{"compound": "Nb3Mo2CrN6", "space_group": "C2/m", "method": "PBEsol+DMFT", "remark": "not the ground state", "largest persistent d-electron local moment in the paramagnet [μ_B]": 0.872, "instantaneous d-shell moment (maximum over sites) [μ_B]": 2.051, "mass enhancement m*/m": 1.458}
{"compound": "In₇GaAs₆Sb₂", "space_group": "Pm", "system": "Hg_{In} (site 4 of 7), Hg doping level: 14.3%", "method": "HSE06 hybrid DFT", "calculated E_LUMO − E_HOMO [eV]": 0.000}
{"compound": "MgZr₂", "space_group": "C2/m", "method": "DFT (PBEsol)", "density of states N(E) averaged over approximately E_F ± 0.4 eV [states/eV per atom]": 0.921}
{"compound": "MnPt6Zn5", "space_group": "Cmmm", "system": "(010) surface, 18.1 Å film", "method": "DFT (PBEsol)", "remark": "not the ground state", "work function Φ [eV]": 4.81}
{"compound": "ZrTiPt₂Si₂", "space_group": "Pmc2₁", "method": "HSE06 hybrid DFT", "density of states N(E) averaged over approximately E_F ± 0.4 eV [states/eV per atom]": 0.182}
{"compound": "Y₂Ge₃N₄O₃", "system": "thin (100)-oriented layer, thickness t ≈ 8 Å (ordered-cell indices), Sb substitution at the outermost N sites", "method": "DFT (PBEsol)", "IP [eV]": 4.08}
{"compound": "Rb₂MnI₆", "space_group": "Fm3̄m", "system": "Rbᵢ⁰, supercell of 36 atoms", "method": "HSE06 hybrid DFT", "calculated max. energy gap near E_F [eV]": 2.242, "total spin magnetic moment of the cell [μ_B]": 13, "largest local spin magnetic moment μ_spin [μ_B]": 4.200}
{"compound": "PdSe₆Br₂", "space_group": "P1̄", "system": "V_{Se}⁰ (site 3 of 3), 27-atom host supercell, chemical potentials taken from the elemental phases", "method": "rVV10", "energy of formation [eV]": 0.68}
{"compound": "KPF₆", "space_group": "R3̄", "system": "(112̄0)-oriented surface, 14.6 Å thick film", "method": "r2SCAN meta-GGA", "mean distance to the closest neighbouring atom [angstrom]": 1.765, "slab thickness d between the centres of the outermost atoms [angstrom]": 13.24, "closest atom–atom distance [angstrom]": 1.600}
{"compound": "TaNbWSi6", "space_group": "Fmm2", "system": "(100) surface, 6.9 Å film", "method": "r2SCAN meta-GGA", "γ_surf [J/m^2]": 2.21}
{"compound": "L12 Mn₃Sb", "method": "DFT-LDA", "total magnetic moment per atom [μ_B/atom]": 2.26}
{"compound": "Mg₃HfAu₄", "space_group": "P4/mmm", "method": "r2SCAN meta-GGA", "formation energy per atom [eV atom⁻¹]": -0.58}
{"compound": "Ba2NiTe4O10Cl2", "space_group": "P-1", "system": "neutral Te vacancy (3-fold site), 38-atom cell", "method": "HSE06 hybrid DFT", "calculated max. energy gap near E_F [eV]": 1.569, "calculated E_LUMO − E_HOMO [eV]": 1.569, "total spin magnetic moment of the cell [μ_B]": 2, "largest local spin magnetic moment μ_spin [μ_B]": 0.960}
{"compound": "CoGeTe", "space_group": "Pbca", "system": "Te_{Co}⁰, 24-atom host supercell, chemical potentials taken from the elemental phases", "method": "MACE-MPA-0 (machine-learned potential)", "energy of formation [eV]": 2.52}
{"compound": "In₅PAsSb₃", "space_group": "Imm2", "system": "(010)-oriented surface, 8.9 Å thick film", "method": "optPBE-vdW", "IP [eV]": 4.76}
{"compound": "Cd₄ZrSc₃Bi₄", "space_group": "I4̄2m", "method": "BEEF-vdW", "formation energy per atom [eV atom⁻¹]": -0.29}
{"compound": "high-pressure clinoenstatite (MgSiO₃)", "system": "Bi_{Si}, substituted fraction x = 1/8", "method": "SOGGA", "total spin magnetic moment of the cell [μ_B]": 1, "largest local spin magnetic moment μ_spin [μ_B]": 0.202}
{"compound": "BaGeAs₂", "space_group": "I4̄2d", "method": "DFT (PBEsol)", "bulk modulus B_0 [GPa]": 43}
{"compound": "MgLaNO", "space_group": "Pca2₁", "system": "Sb_{Mg}, substituted fraction x = 1/8", "method": "MACE-MPA-0 (machine-learned potential)", "substitutional energy [eV]": 3.90}
{"compound": "La₅IrGa₂", "space_group": "Pbam", "system": "(010)-oriented surface, 6.0 Å thick film", "method": "HSE06 hybrid DFT", "work function Φ [eV]": 2.58}
{"compound": "In4N2AsSb", "space_group": "Pmm2", "system": "neutral As vacancy, 32-atom cell", "method": "PBEsol+D3", "density of states N(E) averaged over approximately E_F ± 0.4 eV [states/eV per atom]": 0.191}
{"compound": "cubic diamond (C)", "system": "(111)-oriented surface, 8.2-Å-thick slab passivated with hydrogen", "method": "optB88-vdW", "IP [eV]": 4.01}
{"compound": "VPd₂Au₂", "space_group": "I4/mmm", "system": "(110)-oriented surface, 7.8 Å thick film", "method": "r2SCAN meta-GGA", "calculated E_gap [eV]": 0.00}
{"compound": "PdSO4", "space_group": "C2/c", "system": "As substituting for O (site 2 of 2), 1 in 32", "method": "r2SCAN meta-GGA", "remark": "doubtful: it includes the strain energy of another functional's geometry", "substitutional energy [eV]": 3.02}